| compound | system | method | remark | Co 2p3/2 BE shift from the substrate signal [eV] |
|---|---|---|---|---|
| uncovered (0001) face of cobalt | surface Co atom (bonded to H and 9 Co; level with the adsorbate-free surface's top heavy atom; one of 2 alike) beside the adsorbed product of the step GeH4 → GeH3* + H*, coverage 1.19 per nm² | RPBE ΔSCF on r2SCAN+rVV10 geometries | its lab check passed, but had no case like this; the product may have lower forms; about the mean of a spin-split line | -0.11 |